{"formula": "amorphous In-Zn mixed oxide with a molar In-to-Zn ratio of 2:1", "case": "H atom (of a hydroxyl; nearest O at 0.979 and 1.90 Å; its O has Zn at 1.96 Å (which has 4 O), In at 2.18 Å (6 O)) at interstitial H (charge +1; as a hydroxyl; nearest metals Zn at 2.4 Å, Zn at 2.5 Å, In at 2.6 Å, Zn at 2.6 Å and Zn at 3.0 Å)", "xc": "LAK on r2SCAN geometries", "remark": "such values missed their lab check, which had only other elements; a learned potential made the glass", "quadrupolar coupling C_Q(²H) [MHz]": 0.251, "EFG asymmetry parameter η": 0.04}
{"formula": "Co atom dissolved interstitially in amorphous TiSi₂O₆", "case": "mean over cells' lowest sites", "xc": "HSE06 on r2SCAN geometries", "remark": "not checked against measurements; a learned potential made the glass; charge or spin leaves the guest in some cells; this method may prefer other sites", "ε(+/0) − Ev [eV]": 4.37}
{"formula": "hydroxylated α-cristobalite SiO₂(101) (single silanols, 4.9 OH/nm²)", "case": "band of the antisymmetric deformation of CH3 bonded to C (4 modes per cell) at the reacting site after the step O-H* + Hf(MeCp)2Me(OMe) → O-Hf(MeCp)2Me* + MeOH, 1.6 nm² cell", "xc": "r2SCAN+rVV10", "remark": "such values missed their lab check in r2SCAN+rVV10; the product may have lower forms", "min. harmonic freq. in the band [cm⁻¹]": 1469, "harmonic wave number of the uppermost mode in the band [cm⁻¹]": 1503}
{"formula": "non-crystalline In–Ga–Zn oxide with [In]:[Ga]:[Zn] = 1:4:1", "case": "Ga atom (neighbours O at 1.84, 1.85 and 1.86 Å; H at 1.67 Å; nearest metal Zn at 2.94 Å; 1.67 Å from the defect) at an O vacancy holding one H (charge +1; as H on metal; the missing O was bonded to 3 Ga; nearest metals Ga at 1.7 Å, Ga at 1.9 Å, Ga at 2.4 Å, Ga at 3.6 Å and Ga at 3.8 Å)", "xc": "HSE06 on r2SCAN geometries", "remark": "such values missed their lab check; a learned potential made the glass", "NQCC C_Q for Ga-71 [MHz]": 29.5, "EFG asymmetry parameter η": 0.35}
{"formula": "β-Si₃N₄(0001) with Cl and NH coverages of 6.0 and 6.0 nm⁻²", "case": "etch step (*N)2(*NH)SiCl + HF(g) + H2O(g) → (*N)2SiClF + *NH2 + H2O(g) (HF breaking the Si-N back bond (to *NH), with H2O as the proton's relay), 1.50 nm² cell", "xc": "RPBE//r2SCAN+rVV10", "remark": "not checked against measurements; the path runs on past a lower adduct", "reaction energy from separated reactants to separated products [eV]": 1.77, "energy change on forming the adsorbed products from the separated reactants [eV]": 1.77, "desorption energy of the gas-phase product [eV]": 0.00}
{"formula": "O_i near the a-Al₂O₃/a-InGaZn₄O₇ interface", "case": "6.4 Å into the amorphous InGaZn4O7 from interface 2, bonded to 3 In at charge 0, bonded to 3 In at charge -2", "xc": "HISS", "remark": "one site in one model; includes a wider rearrangement of the stack; the defect moves or rebonds away from this site; not converged with the cell's size; its depth differs with its charge; the same calculation in HSE06 missed its lab check", "defect level (0/-2) above EV of a-InGaZn₄O₇ [eV]": 2.40}
{"formula": "adsorbed SiH₄ on Ir(111) with preadsorbed Cl at 7.8 atoms/nm²", "case": "1.03 nm² cell", "xc": "rev-vdW-DF2", "remark": "this method missed its lab check on clean surfaces; a pose with a barely broken bond is lower; an adsorbed state may be short-lived; only a state on top of the layer, and a chemisorbed one may have been missed; it may split as it lands; the search may have missed a lower arrangement of the layer", "adsorption energy ΔE_ads (exothermic negative) [eV]": -0.18}
{"formula": "anatase TiO₂(001) after fluorination to 4.7 terminal F per nm²", "case": "etch step *TiF + HCl(g) → *TiF-Cl + H (on 1 O) (HCl splitting its H-Cl bond), 1.28 nm² cell", "xc": "ωB97M-V//r2SCAN+rVV10", "remark": "not checked against measurements", "reactant adsorption energy before reaction (negative means binding) [eV]": -0.36, "reaction energy relative to the separated reactants [eV]": -0.73}
{"formula": "S-doped 2H-WSe₂ (P63/mmc, 6.25% of Se sites substituted, 2.0×10²¹ cm⁻³)", "case": "bulk layered crystal, periodic array of neutral dopants, at the undoped r2SCAN+rVV10 lattice, no spin-orbit coupling", "xc": "TASK on r2SCAN+rVV10 geometries", "remark": "not checked against measurements", "calculated bandgap of the undoped material [eV]": 1.395, "calculated gap between occupied and unoccupied bands of the doped supercell at the sampled k-points [eV]": 1.338}
{"formula": "gas-phase reaction of the precursor Ir(hfac)(CO) with the co-reactant H₂O, giving IrH(hfac)(OH)(CO) by oxidative addition", "case": "hfac: hexafluoroacetylacetonate", "xc": "PBE0-D3(BJ)//ωB97X-D3(BJ)", "remark": "the same calculation in ωB97M-V missed its lab check on transition metals' reaction enthalpies", "enthalpy change of the reaction at 298 K [kJ/mol]": -116.5}
{"formula": "elementary step RhF₆* → RhF₅* + F* on RhAl(110) (Al/Rh termination, C₂H₅ precoverage 4.0 nm⁻²)", "case": "1.01 nm² cell", "xc": "r2SCAN+rVV10//rev-vdW-DF2", "remark": "the same calculation in rev-vdW-DF2 missed its lab check on clean surfaces' barriers; the layer rearranges into a higher form than its reference, and a lower one may exist; any barrier to entering the layer is left out; the top lies below the separated reactants or products", "Ea,app (from the gas-phase reactant) [eV]": -7.56}
{"formula": "S₃SeZn₄", "sg": "P-43m, No. 215", "case": "zinc-site tungsten (WZn), an ordered alloy", "xc": "DFT (r2SCAN)", "r_min(W–S), charge state q = +2 [Å]": 2.33, "displacement of W from the lattice site in charge state +2 [Å]": 0.01, "r_min(W–S), charge state q = 0 [Å]": 2.36, "displacement of W from the lattice site in charge state 0 [Å]": 0.01}
{"formula": "bare Al(111) surface", "case": "ordered monolayer of the carboxylic acid C8H8O2 (R-COOH → RCOO* + ½ H2, R = benzyl), 4.84 molecules per nm², 2 per cell", "xc": "BEEF-vdW on rev-vdW-DF2 geometries", "remark": "not checked against measurements; a thicker slab binds a little more weakly", "average reaction energy per adsorbate (uncoated surface and gas as reference, negative = favourable) [eV]": -1.69}
{"formula": "P impurity at the Σ9 (114)[1-10] symmetric tilt grain boundary in face-centered cubic Cu", "case": "substituting for Cu 0.6 Å from the boundary plane, one solute atom per 1.08 nm²", "xc": "DFT (r2SCAN)", "remark": "this method missed its lab check", "E_seg vs. substitutional solute in bulk Cu (E_seg < 0: segregation favored) [eV]": -0.38}
{"formula": "amorphous In-Ga-Zn oxide (In:Ga:Zn = 2:3:1)", "case": "O atom (bonded to 1 In and 2 Ga; 2.98 Å from the defect) at an O vacancy (charge +2; the missing O was bonded to 1 In and 2 Ga; nearest metals Ga at 1.9 Å, Ga at 2.3 Å, In at 2.5 Å, In at 3.0 Å and Ga at 3.2 Å)", "xc": "LAK on r2SCAN geometries", "remark": "such values missed their lab check; a learned potential made the glass", "¹⁷O quadrupolar coupling constant C_Q [MHz]": 5.39}
{"formula": "ferroelectric Pca2_1 Hf₀.₅Zr₀.₅O₂(001) film sandwiched between Mo(110) electrodes under short-circuit conditions", "case": "8 cation planes thick, ordered alloy, bcc Mo strained to fit the film, abrupt single-domain model, polarization counted from cubic fluorite, with Nb in place of the metal of the electrode's first plane at its top interface, at the top electrode", "xc": "RPBE on r2SCAN+rVV10 geometries", "remark": "the same calculation in r2SCAN+rVV10 missed its lab check; includes any change in the interface's bonding", "Φn(P away from electrode) − Φn(P toward electrode) [eV]": -0.15}
{"formula": "H₂O₂* → OOH* + H* on Rh(111) at a MeCp precoverage of 1.9 nm⁻²", "case": "1.57 nm² cell", "xc": "RPBE//rev-vdW-DF2", "remark": "any barrier to entering the layer is left out", "Ea,app (from the gas-phase reactant) [eV]": 0.56}
{"formula": "Be/Zr co-doped zinc-blende GaN (8.33% Be and 8.33% Zr, as fractions of cation sites)", "case": "stress-free, one quasi-random Ga40Be4Zr4N48 cell", "xc": "r2SCAN+rVV10", "remark": "not checked against measurements", "ΔE vs. wurtzite (B4) [meV per formula unit]": 8.3}
{"formula": "4H-SiC", "sg": "P63mc", "case": "S on C's site next to interstitial N, 4H polytype, charge +1, C1 symmetry, local vibrational mode: the highest of 2 found about its light atoms, an asymmetric C-N-Si stretch", "xc": "HSE06 at r2SCAN's lattice", "ω_harm [cm⁻¹]": 1340}
{"formula": "zinc-blende InP", "sg": "F-43m", "case": "P on In's site next to a vacancy of In, charge 0, spin 1/2, about Cs symmetry, nucleus: P with 3 In at 2.51 to 2.53 Å, 3.92 Å from the atom with the most spin, mean of 2 alike", "xc": "DD-PBE0 on HSE06 geometries", "remark": "a lower, rearranged state exists; the isotropic part lacks core polarization", "isotropic ³¹P hyperfine coupling constant [MHz]": 81.6, "axial hyperfine parameter b of phosphorus-31 (with A∥ = a + 2b) [MHz]": 8.48}
{"formula": "europium-doped Hf₀.₅Zr₀.₅O₂, antipolar orthorhombic phase (Pbca), 6.25% of cation sites doped, 1.56% of oxygen sites vacant as compensation", "case": "stress-free, one quasi-random Hf15Zr15Eu2O63 cell", "xc": "HSE06 on r2SCAN+rVV10 geometries", "remark": "not checked against measurements", "ΔE relative to the polar Pca2_1 phase [meV per formula unit]": -5.7}
{"formula": "rutile-phase TiO₂ containing 1 B and 1 Ta in place of Ti atoms per 16 formula units", "case": "lowest arrangement found, stress-free, space group P1", "xc": "r2SCAN+rVV10", "remark": "not checked against measurements; the rutile cell can't hold a distortion that may lower it", "greatest distance of any O atom from its ideal site [Å]": 0.31}
{"formula": "CH₃CH₂I* → C₂H₅* + I* on ethylbenzene-precovered Mo(110) (1.7 molecules/nm²)", "case": "1.75 nm² cell, PhEt: ethylbenzene", "xc": "harmonic transition-state theory on RPBE//rev-vdW-DF2", "remark": "a structure isn't fully relaxed; the search may have missed a lower arrangement of the layer; any barrier to entering the layer is left out", "decadic logarithm of the reactive sticking coefficient at 300 °C in the absence of blocking by the layer": -4.9}
{"formula": "CuAl2", "sg": "I4/mcm", "case": "free-standing 4.8 nm thick (110) film, 45 atomic layers, both faces Al-terminated and cut 1.35 Å above the next Al layer, 300 K, current along [1-1-1]", "xc": "RPBE on rescaled r2SCAN geometries", "remark": "not checked against measurements", "ballistic conductance per unit width [G₀/nm]": 49.0, "conductance per unit cross-section in the ballistic limit [×10¹⁵ S/m²]": 0.774, "ballistic conductance per unit area relative to bulk": 0.797, "conductivity relative to bulk at the same constant relaxation time": 0.645}
{"formula": "[Zn(C₂H₄NO₂)₃]- in aqueous media", "case": "distorted octahedral, singlet, ligand bound by 3 amine N and 3 carboxyl O; ligand, in any protonation state: glycinate", "xc": "B3LYP-D4/C-PCM with no outer waters", "shortest Zn–amine N bond distance [Å]": 2.149, "maximum Zn–N_amine distance [Å]": 2.169, "d_min(Zn–O_carboxyl) [Å]": 2.159, "maximum Zn–O(carboxyl) bond distance [Å]": 2.168}
{"formula": "NiSi", "sg": "Pnma", "case": "P migration by the interstitial mechanism, at rest P takes a site of Si and pushes that atom out", "xc": "r2SCAN+rVV10 on rescaled r2SCAN geometries", "remark": "not checked against measurements; the lowest interstitial has a host atom off its site, which may take a high barrier to reach; in the undisturbed crystal it would dissolve less, bind to vacancies much more strongly and perhaps move faster; reaching this path from the most stable site may cost more", "classical energy barrier to three-dimensional migration (no ZPE) [eV]": 1.90, "3D diffusion barrier with r2SCAN zero-point correction [eV]": 1.89}
{"formula": "Ta(HCl)NCl₃* dissociation into TaNCl₃* + HCl* on the nitrogen-terminated (10-11) surface of ε-TaN", "xc": "harmonic transition-state theory on RPBE//rev-vdW-DF2", "remark": "a reactant or product has no intact minimum", "200 °C forward rate constant, log10(k/s⁻¹)": 13.0, "300 °C forward rate constant, log10(k/s⁻¹)": 13.1, "400 °C forward rate constant, log10(k/s⁻¹)": 13.1}
{"formula": "the reaction Co(iPr-amd)2* → Co(CH3CH(CH2)NC(CH3)NCH(CH3)CH3)(iPr-amd)* + H* on Co/Si-terminated CoSi(100) precovered with 10.2 H per nm²", "case": "1.56 nm² cell, iPr-amd: N,N'-diisopropylacetamidinate", "xc": "harmonic transition-state theory on rev-vdW-DF2", "remark": "this method missed its lab check on clean surfaces' barriers; close to its periodic image, so may depend on the cell's size; may be too fast, as any rise to the separated fragments isn't counted", "200 °C forward rate constant, log10(k/s⁻¹)": 5.4, "300 °C forward rate constant, log10(k/s⁻¹)": 6.6, "400 °C forward rate constant, log10(k/s⁻¹)": 7.5}
{"formula": "tetragonal (P42/nmc) HfO2 with La on 12.5% of the cation sites and compensating vacancies on 3.12% of the O sites, with the dopants filling adjacent cation planes in turn, normal to the polar phase's a axis", "case": "stress-free, Hf28La4O62 cell", "xc": "r2SCAN+rVV10", "remark": "this method missed its lab check; the tetragonal cell is distorted, and is tetragonal only on average; linear only in small fields", "εr^S (static, mean)": 35.9, "minimum principal value of the static relative permittivity tensor at fixed strain": 26.3, "intermediate principal value of the clamped static dielectric tensor": 32.5, "maximum principal value of the clamped static dielectric tensor (constant strain)": 48.9}
{"formula": "non-crystalline In–Ga–Zn oxide with [In]:[Ga]:[Zn] = 2:1:3", "case": "Ga atom (bonded to 4 O at 1.80 to 1.90 Å), defect-free, quenched sample 5", "xc": "DFT (r2SCAN)", "remark": "such values missed their lab check; a learned potential made the glass", "NQCC C_Q for Ga-71 [MHz]": 18.9, "EFG asymmetry parameter η": 0.56}
{"formula": "polar orthorhombic (Pca21) Hf0.5Zr0.5O2 with uncompensated vacancies on 3.12% of the O sites", "case": "(111) film at +2% biaxial strain, one quasi-random Hf16Zr16O62 cell, uniform polarization reversal with oxygen crossing the cation planes, through Pbcm", "xc": "r2SCAN+rVV10", "remark": "this method missed its lab check; real films switch at far lower fields", "Ec (intrinsic, max. path slope, forward) [MV/cm]": 15.3, "Ec (intrinsic, max. path slope, backward) [MV/cm]": 15.5}
{"formula": "Ca/Nb co-doped zinc-blende GaN (33.3% Ca and 16.7% Nb, as fractions of cation sites)", "case": "stress-free, one quasi-random Ga24Ca16Nb8N48 cell", "xc": "DFT (LDA)", "remark": "the same calculation in HSE06 missed its lab check", "calculated band-gap energy (counting any defect levels) [eV]": 0.9}